formula	symmetry	case	method	remark	result
first transition state in the aqueous cleavage of the Si-O bond of Si(CH2SiH3)(OH)2-OSiH3 (a cluster model of a low-k film or a silane's monolayer) by water (helped by H3PO4)	-	3 further explicit waters, etchant at 1 mol/L, associative path; at this point: Si-O forms and 3 H transfers	B3LYP-D4/C-PCM	-	Si-O bond distance (bond to the leaving group) 1.816 angstrom; modulus of the imaginary frequency ω_i 422 cm^-1; d(Si–O) of the forming bond 2.053 angstrom; angle between the incoming and leaving groups at the reaction center 174 deg
Pt2Si	I4/mmm	in tension along [100], other stresses relaxed	DFT-r2SCAN	-	lateral strain normal to both the tensile axis and [010] at 9.7% elongation -1.7 %
La₂O₃ (lanthanum oxide)	P3̄m1	A-type structure, in tension along [2-1-10], other stresses relaxed	DFT-r2SCAN	past the first instability in r2SCAN	bond distance r_La–O (bond with the largest elongation, ε_tensile = 7.5%) 2.894 angstrom; bond distance r_La–O (bond with the largest elongation, ε_tensile = 10%) 2.946 angstrom; bond distance r_La–O (bond with the largest elongation, ε_tensile = 12.5%) 2.996 angstrom; bond distance r_La–O (bond with the largest elongation, ε_tensile = 15%) 3.044 angstrom; bond distance r_La–O (bond with the largest elongation, ε_tensile = 17.5%) 3.089 angstrom; bond distance r_La–O (bond with the largest elongation, ε_tensile = 20%) 3.132 angstrom
CH₃CH₂I(ads) → CH₃CHI(ads) + H(ads) on Mo(110) at a Br precoverage of 5.3 nm⁻²	-	1.12 nm² cell	optB88-vdW//rev-vdW-DF2	the same calculation in rev-vdW-DF2 missed its lab check on clean surfaces' barriers; the layer rearranges into a higher form than its reference, and a lower one may exist; the path may rise further; only an estimate, as no saddle converged; further bonds break past the saddle; the top lies below the separated reactants or products	energy barrier for the surface reaction from the adsorbed initial state 0.26 eV
Ta2N	P-31m	C trapped at a vacancy of N, the lowest of the inequivalent N sites, C next to 6 Ta, including the vacancy's formation, C taken from diamond, removed N referred to the pure element	DFT-r2SCAN	not checked against measurements	solution energy E_sol excluding zero-point energy 0.75 eV
one Sc atom filling a monovacancy 1.8 Å beneath the Rh(100) surface	-	-	BEEF-vdW on rescaled rev-vdW-DF2 geometries	the same calculation in rev-vdW-DF2 missed its lab check on pure metals	ΔE_sub (Sc from Sc(s), Rh to Rh(s)) -2.36 eV; impurity segregation energy, E(this site) − E(same site type 3.7 Å deep) -0.36 eV
amorphous Al2O3 with 7.2 OH per nm²	-	C atom (in a molecule with no bond to the surface; bonded to H, 2 C and Ru; C-C 1.44 to 1.52 Å, C-Ru 2.15 Å; one of 4 alike) of intact adsorbed (benzene)(1,3-cyclohexadiene)ruthenium, coverage 0.90 per nm²	r2SCAN+rVV10	one small patch, and a learned potential made the glass; the surface is metastable, as it has a lower form	r(C-H) 1.09 angstrom; vertical position with respect to the top non-H surface atom prior to adsorption 0.3 angstrom
adsorbed cyclo-C(CH₂CH₂)CHCHCHCH on the (100) surface of iridium	-	-	rev-vdW-DF2	-	d(C_ads–Ir_surf), shortest 2.12 angstrom; maximum C-C bond length within the adsorbate 1.52 angstrom
α-cristobalite SiO₂(101) with a single-silanol density of 4.9 nm⁻²	-	band of the O-C stretch of CH2 bonded to C and O (mixed with the skeletal bend at CH2 bonded to C and O; rock of CH2 bonded to C and O; the lower in wavenumber of 2 such; one mode per cell) at the reacting site after the step O-HfCl3* + glycol → O-HfCl2(OCH2CH2OH)* + HCl (earlier: HfCl4 binds at O-H and loses Cl as HCl), 1.6 nm² cell	r2SCAN+rVV10	the product may have lower forms	mean bond length ⟨r⟩ of the stretching bonds 1.450 angstrom; bond-parallel Cartesian force constant k_∥ between the two bonded atoms 16.7 eV/Å²; participation of the named motion in the band 33 %
a single Nb adatom at an A step (with a square microfacet) of Al(111)	-	-	transition-state theory on r2SCAN+rVV10	this method missed its lab check on barriers; the adatom is metastable, as it's lower once it enters or rearranges the surface; functionals disagree on its spin; only a scale, as the barrier is under 3 kT	per-path rate constant for adatom hopping on the terrace at 250 °C 1.3e+11 s⁻¹; per-path rate constant for adatom hopping on the terrace at 400 °C 2.5e+11 s⁻¹
interstitial H in amorphous In-Sn-Zn oxide (In:Sn:Zn = 1:1:1)	-	-	HISS	a learned potential made the glass; leaves out levels buried in the valence band	σ of the occupied KS level of H over sites, charge -1 0.24 eV
an As vacancy near the interface of Al2O3 on Ga-terminated GaAs(001)	-	4.7 Å into the GaAs from interface 1, the upper cation-terminated (001) face of GaAs against Al2O3, at a site bonded to 4 Ga	TASK	one site in one model; the defect moves or rebonds away from this site; the same calculation in HSE06 missed its lab check	E(-1/-3) − E_V, with E_V of GaAs 0.77 eV
zincite (zinc oxide)	-	cadmium on the zinc site, in its lowest form at each charge	DFT-HSE06	not checked against measurements	ΔE_f (q = 0) at a hydrostatic volume change ΔV/V_0 = -1.5% 103 meV; ΔE_f (q = 0) at a hydrostatic volume change ΔV/V_0 = +1.5% -100 meV; formation energy at -2% (001) biaxial strain relative to the unstrained crystal, q = 0 145 meV; formation energy at +2% (001) biaxial strain relative to the unstrained crystal, q = 0 -158 meV; change in defect formation energy at -1% strain under uniaxial stress along [100], charge state 0 21 meV; change in defect formation energy at +1% strain under uniaxial stress along [100], charge state 0 -22 meV
Si(111)-(2×2) adatom/rest-atom model + 5.9 HBr/nm² (adsorbed on the bare surface)	-	removal of one surface atom as SiBr4(g), 1.53 nm² cell	r2SCAN+rVV10	not checked against measurements; a rebuilt layer, which a real surface needn't reach; an upper bound	lowest-energy removal cost among the sites examined, any ligands taken off the surface 2.97 eV
Cu (copper)	Fm3̄m	cleavage fracture on a (100) plane decorated with Ge_Cu substitutional defects, 3.92 Ge per nm² or 1 per 4 primitive cells of the plane, neutral cell, cut between atomic planes 1.79 Å apart	DFT-r2SCAN	-	cohesive stress at a rigid separation of 2.2 Å 4.07 GPa
TiSi₂ (titanium disilicide)	Cmcm	vacancy-mediated migration of manganese, on Ti's site, paired with a vacancy of Ti, axes a < c < b	optB86b-vdW on r2SCAN geometries	not checked against measurements; an upper bound; activation energies built on it missed their lab check	diffusion barrier along [100] 4.27 eV; upper limit of the migration energy within the (010) plane 4.77 eV; upper-bound activation energy for migration in three dimensions 6.46 eV; highest transition-state energy among the impurity hops, referenced to the ground-state impurity–vacancy complex 3.17 eV
ferroelectric lithium niobate	-	lead on the niobium site	DFT-r2SCAN	-	closest lead–oxygen distance, charge state +1 2.06 angstrom; magnitude of the Pb displacement from its lattice site for defect charge +1 0.10 angstrom; closest lead–oxygen distance, charge state -1 2.08 angstrom; magnitude of the Pb displacement from its lattice site for defect charge -1 0.01 angstrom; closest lead–oxygen distance, charge state -3 2.28 angstrom; magnitude of the Pb displacement from its lattice site for defect charge -3 0.16 angstrom
V_N–S pair near the Si₃N₄/GaN heterointerface on the polar faces	-	1.4 Å into the GaN from interface 1, the Ga face, (0001), of GaN against Si3N4	HISS	one site in one model; shallow levels aren't counted	defect charge q stable over the whole GaN bandgap 1 e
4H-silicon carbide	-	defect pair of beryllium on the silicon site and scandium on the silicon site, 4H polytype, charge -1, C1 symmetry, local vibrational mode: the only one, mostly of atoms other than the defect's Be, in a phonon gap	PBEsol at r2SCAN's lattice	its lab check passed, but had no case like this; the structure may be metastable in r2SCAN; the structure changed as it relaxed	harmonic frequency calculated in the 96-atom host supercell with one k-point 686 cm^-1
monoclinic P21/c ZrO₂ with 12.5% cation-site Ga doping and 3.12% of O sites vacant for charge compensation	-	clamped to the polar phase's (001) plane at 0% biaxial strain, in its own lowest orientation, one quasi-random Zr28Ga4O62 cell	DFT-r2SCAN	not checked against measurements; the polar phase is strongly distorted	relative energy (polar Pca2_1 film = 0) -14.8 meV per formula unit
As_Ga near the Al₂O₃/cation-terminated In₀.₅Ga₀.₅As(001) interface	-	9.3 Å into the In0.5Ga0.5As from interface 2, the lower cation-terminated (001) face of In0.5Ga0.5As against Al2O3, at a site bonded to 4 As	DFT-HSE06	one site in one model; this method missed its lab check	effective correlation energy U for defect charge q = +1 0.31 eV
the aqueous cleavage of the Si-Si bond of SiH(OSiH3)2-SiH3 (a cluster model of silicon's native oxide) by acid hydrolysis with H3O⁺	-	3 further explicit waters, etchant at 1 mol/L, an alternative to the lowest path found, direct path with no adduct	ωB97M-V/SMD//B3LYP-D4	this method missed its lab check; probably too high, as the hydronium must stay beside the bond	Gibbs free energy barrier at 25 °C (largest rise from the reactants or any preceding minimum) 159.0 kJ/mol
otherwise H-passivated C(110) diamond surface	-	reaction BH3(g) → BH2* + H* (dissociative adsorption) at two bonded surface atoms (bare C and bare C), 1.07 nm² cell	r2SCAN+rVV10	-	net charge of the reacting B atom from Bader analysis of the transition state 1.82 e; net charge of the reacting H atom from Bader analysis of the transition state -0.51 e
HfB₂ (hafnium diboride)	P6/mmm	beryllium on the hafnium site	DFT-r2SCAN	-	QTAIM atomic charge q(Be) 1.67 e; μ(Be) 0 μ_B; relaxation volume -3.4 Å^3; shortest beryllium-boron distance 2.07 angstrom
2H-MoS₂ (space group P63/mmc) with O replacing 2.08% of the S atoms (7.7×10²⁰ cm⁻³)	-	bulk layered crystal, periodic array of neutral dopants, at the undoped r2SCAN+rVV10 lattice, no spin-orbit coupling	LAK on r2SCAN+rVV10 geometries	not checked against measurements	change in VBM energy due to doping, with the host atom cores as reference 0.020 eV; band-unfolding weight of the VBM state 98 %; O character of the VBM 1.0 %; conduction-band shift ΔE_c relative to the undoped crystal, aligned at the host cores 0.031 eV; unfolded weight at the conduction band edge E_c 94 %; O character of the CBM 0.4 %
clean GaAs(111)A-2×2	-	reaction GaCl3(g) → GaCl2* + Cl* (dissociative adsorption; GaCl2 goes to the As atom and Cl to the Ga atom) at two bonded surface atoms (bare Ga and bare As), 1.66 nm² cell	HSE06-D3(BJ)//r2SCAN+rVV10	r2SCAN+rVV10 missed its lab check on barriers; other bonds change too	activation energy for the back reaction 0.86 eV
gaseous WCl5(NHMe2)	-	name: pentachloro(dimethylamine)tungsten	binary-encounter-Bethe (BEB) theory on G0W0 levels//ωB97X-D3(BJ)	not checked against measurements	electron-impact TICS at 10 eV 0.149 Å²; electron-impact TICS at 12 eV 1.06 Å²; electron-impact TICS at 15 eV 4.86 Å²; electron-impact TICS at 20 eV 12.4 Å²; electron-impact TICS at 30 eV 22.4 Å²; electron-impact TICS at 50 eV 30.1 Å²
a-InGaO (In:Ga = 3:1)	-	O atom (of a hydroxyl; neighbours Ga at 1.91 Å (which has 4 O), In at 2.23 Å (6 O); H at 0.995 Å; 1.0 Å from the defect) at interstitial H (charge -1; as a hydroxyl; nearest metals Ga at 2.3 Å, In at 2.7 Å, In at 2.8 Å, In at 2.9 Å and In at 3.1 Å)	LAK on r2SCAN geometries	such values missed their lab check; a learned potential made the glass; metals trap two of the electrons, and in HSE06 such forms are almost never as stable as charge +1; includes a lasting rearrangement of the glass; the sign means little, as η is near 1	C_Q (e²qQ/h) of ¹⁷O -3.56 MHz; electric field gradient asymmetry parameter 0.83
O_i near the a-HfO₂/a-InGaZn₄O₇ interface	-	1.0 Å into the amorphous InGaZn4O7 from interface 2, bonded to 2 O at charge +2, bonded to 2 Hf + 1 Zn at charge -2, Fermi level at the VBM of amorphous InGaZn4O7, against O2 molecules	HISS	one site in one model; not converged with the cell's size; its depth differs with its charge; not checked against measurements	E_form(q = -1) 3.83 eV
F2 adsorbed on W(110), with half a layer of O in threefold hollows (2×1)	-	coverage 0.88 per nm², reacted: split into 2 × F (on W), 1 F-F bond opened	r2SCAN+rVV10	not checked against measurements	E_ads for reactive adsorption from the gas phase (negative if exothermic) -8.14 eV
β-Si₃N₄ (0001) facet functionalized with NH₂ at 6.0/nm² and NH at 6.0/nm²	-	C atom (in a molecule with no bond to the surface; bonded to 3 H and C; one of 2 alike) of intact adsorbed Hf(MeCp)2Me(OMe), coverage 0.67 per nm²	r2SCAN+rVV10	-	r(C-H) 1.09 angstrom; interatomic distance between bonded C atoms 1.49 angstrom; vertical position with respect to the top non-H surface atom prior to adsorption 2.5 angstrom
sinoite (disilicon dinitride oxide)	-	defect pair of carbon on the nitrogen site and the nitrogen vacancy, in its lowest form at each charge	DFT-HSE06	the pair may not be bound; the supercell may bias an open shell's anisotropy; not checked against measurements	Fermi level above E_V at which the stable charge state changes between -1 and -2, for a hydrostatic volume change of -1.5% 4.498 eV; Fermi level above E_V at which the stable charge state changes between -1 and -2, for a hydrostatic volume change of +1.5% 4.364 eV; defect level E(-1/-2) − E_v, (001) biaxial strain of -2% 4.547 eV; defect level E(-1/-2) − E_v, (001) biaxial strain of +2% 4.431 eV; (-1/-2) charge transition level above the VBM at -1% strain under uniaxial stress along [100] 4.466 eV; (-1/-2) charge transition level above the VBM at +1% strain under uniaxial stress along [100] 4.382 eV